First-principles data

MACE-MPA-0 (machine-learned potential) predicts that Pb3C2Ge (space group P3m1) has a volume of 23 Å³/atom. PET-OMat-S (machine-learned potential) gives BaPdF4 (space group I4/mcm) (-0.75% equibiaxial strain in (110)) a volume of 18 Å³/atom. PET-MAD-S 1.6 (machine-learned potential) predicts that Ag2CuSn (space group Pm) (+2.4% uniaxial strain along [010]) has a volume of 17 Å³/atom. r²SCAN gives InBAsSb (space group Pmm2) (at 3 GPa) a volume of 22 Å³/atom.